DFT results

Ta4Ru2CoCu (Amm2) by r2SCAN → net spin moment 0.28 μB/atom
Ba2TiSnO6 (Pmm2) by B3LYP+SOC → calculated bandgap energy 4.00 eV
Ti2Ru2CoCuAl2 (P-4m2) by r2SCAN → C33 292.3 GPa, C44 121.1 GPa, ν_H 0.288, longitudinal acoustic velocity (polycrystalline average) 6.689 km s⁻¹, isotropic aggregate V_S 3.650 km s⁻¹, elastic Debye temperature θ_D 511.3 K
BaPdO3 (P63mc) by PBEsol → CBM effective mass 1.50 m0
Sn3MgO4 (Amm2) by LDA → hole effective mass (harmonic mean over directions) 0.738 m0
Ti2Si2O7 (C2/m), uniaxial [010] strain of +2.25% by MS-B86bl → net spin moment 0.18 μB/atom
Cs4RuO4 (C2/m) by MACE-MPA-0 (machine-learned potential) → softest optical mode frequency at q = 0 (negative if unstable) 47.88 cm⁻¹
W5TiN6 (P3m1) by PBEsol (remark: without LO-TO splitting) → highest-frequency Γ mode without LO–TO splitting 754 cm⁻¹
FeSnAl (I4mm) by PBEsol+SOC → net spin moment 0.33 μB/atom
Sc2SbSe (R-3m), under biaxial strain of -3.6% in the (11-20) plane, other dimensions fixed by HSE06 → near-Fermi-level density of states (DOS, window half-width ≈ 0.2 eV) 0.365 states/eV per atom, average band velocity magnitude at E_F 6.318 10⁵ m/s, E_strain 37.91 meV per atom, average of the two in-plane principal stresses (tension taken as positive) -8.160 GPa
TiGeO4 (I-4), in the SiGeO4 lattice by SCAN0 → calculated bandgap energy 7.32 eV
Fr3YLu2S6 (C2/m) by PBEsol → volume per atom 27.9 Å³ per atom
Ag5Li3 (P4/mmm), -1% biaxial strain in the (110) plane by PBEsol → near-Fermi-level density of states (DOS, window half-width ≈ 0.2 eV) 0.337 states/eV per atom, E_strain 0.811 meV per atom, average of the two in-plane principal stresses (tension taken as positive) -0.618 GPa
ordered Cd0.5Hg0.5Se0.25Te0.75 (P3m1) by MACE-MPA-0 (machine-learned potential) → softest optical mode frequency at q = 0 (negative if unstable) 20.67 cm⁻¹
Ba6InBiSb (P-6) by vdW-DF → near-Fermi-level density of states (DOS, window half-width ≈ 0.2 eV) 0.904 states/eV per atom
MgIn2SiN4 (I-42m) by LAK → CBM effective mass 0.23 m0
BeCd2SSe2 (Imm2), in the BeZn2SSe2 lattice by HSE06 → calculated bandgap energy 2.62 eV
Pd8Ag (I4/mmm), +3.6% biaxial strain in the (001) plane, other dimensions held by SevenNet-l3i5 (machine-learned potential) → E_strain 36.75 meV per atom, average of the two in-plane principal stresses (tension taken as positive) 9.343 GPa
Mg2Sc6O (Fm-3m), biaxial ε_∥ = -1.5%, (110) plane by PBEsol → near-Fermi-level density of states (DOS, window half-width ≈ 0.2 eV) 1.064 states/eV per atom, E_strain 4.359 meV per atom, average of the two in-plane principal stresses (tension taken as positive) -2.358 GPa
CoPtNi2Ge2 (P4mm), in the PdPtNi2Ge2 lattice by r2SCAN → near-Fermi-level density of states (DOS, window half-width ≈ 0.2 eV) 0.282 states/eV per atom, electron spin polarization in an energy window around E_F -24.21 %, maximum site-projected spin moment 1.464 Bohr magnetons
SiGa (I-4m2) by r2SCAN → near-Fermi-level density of states (DOS, window half-width ≈ 0.2 eV) 0.402 states/eV per atom
AuAg (P4/nmm) by WC (remark: doubtful) → average band velocity magnitude at E_F 10.35 10⁵ m/s
InSc2BSb4 (P-4m2) by PBEsol → volume per atom 29.3 Å³ per atom
Ba3NbFe2S9 (P-3m1), pressure: 1 GPa by HSE06 → calculated bandgap energy 0.00 eV